Computed values

When Fe$_4$Lu$_2$GeSiC$_2$ (space group Cm, monoclinic) is calculated with r2SCAN, the largest atomic moment is 2.00 μB, the magnetisation is 0.19 T and the size of the spin polarisation at Fermi level is 19 %.
We ran r2SCAN on Mn$_{13}$Si$_2$ (space group Cmmm, orthorhombic) and found that its largest atomic moment is 3.45 μB, its magnetisation is 0.21 T and its size of the spin polarisation at Fermi level is 14 %.
When CuGe$_2$O$_5$ (space group Pnnm, orthorhombic) is calculated with r2SCAN, the largest atomic moment is 0.67 μB, the magnetisation is 0.00 T and the lead of parallel spins over the best other order is -51 meV per magnetic atom.
We ran r2SCAN on FeCo$_3$Cs$_2$Te$_4$ (space group P1, triclinic) and found that its largest atomic moment is 3.20 μB, its magnetisation is 0.00 T and its lead of parallel spins over the best other order is -40 meV per magnetic atom.
We ran r²SCAN+U on Mo$_2$LaO$_6$ (space group P2$_1$, monoclinic) and found that its largest atomic moment is 1.05 μB, its magnetisation is 0.00 T and its lead of parallel spins over the best other order is -3 meV per magnetic atom.
We ran r2SCAN on RbAgFeF6 (space group Imma) and found that its largest atomic moment is 3.89 μB, its magnetisation is 0.00 T and its lead of parallel spins over the best other order is -139 meV per magnetic atom.
We ran r2SCAN on MgSc$_3$Si (space group P4/nmm, tetragonal) (remark: the magnetic order is undecided) and found that its largest atomic moment is 0.11 μB, its magnetisation is 0.04 T, its size of the spin polarisation at Fermi level is 21 % and its lead of parallel spins over the best other order is 2 meV per magnetic atom.
We ran r2SCAN on antiperovskite tetrairon nitride and found that its largest atomic moment is 3.12 μB, its magnetisation is 2.33 T, its size of the spin polarisation at Fermi level is 60 % and its lead of parallel spins over the best other order is 272 meV per magnetic atom. Experiment gives it an ordered moment of 2 μB (for Fe, face-centre site next to N, approximate) and a saturation magnetisation of 1.8 T (γ', 298 K).